formula	space group	system	method	remark	result
CaAgCuSi2	I-4m2	at 4.5 GPa	HSE06	without LO-TO splitting	top optical phonon 475 cm-1
As2GaN3	P3m1	-	HISS	doubtful: it relaxed to a cell whose proportions differ from the given one's by over 8%	theoretical band gap 1.23 eV
tetragonal Ti5Mo	P4/mmm	-	r²SCAN-L	-	volume 16.9 Å³/atom
Ta2Ni2Sn	Cmmm	-	HSE06	without LO-TO splitting	top optical phonon 298 cm-1
orthorhombic HfTi2GeO8	Cmmm	-	WC	doubtful: it includes the strain energy of another functional's geometry	energy of formation -2.89 eV/atom
monoclinic KTlLi3I5	Cm	-	MACE-MPA-0 (machine-learned potential)	-	shear modulus (Hill average) 3.38 GPa; Young's modulus (Hill average) 9.23 GPa; highest zone-centre vibration of the computed cell 295.7 cm⁻¹; energy of mixing from K2Li3I5 and Tl2Li3I5 in the C2/m structure 0.773 meV/atom; Poisson's ratio (Hill average) 0.363; longitudinal speed of sound in a polycrystal 1.951 km/s
trigonal Ga5Al3N7Sb	P3m1	-	HSE06	-	theoretical band gap 0.00 eV
rhombohedral Hf2Mn3Ir	R-3m	-1% biaxial strain in the (11-20) plane	HSEsol	not the ground state	volume 16.1 Å³/atom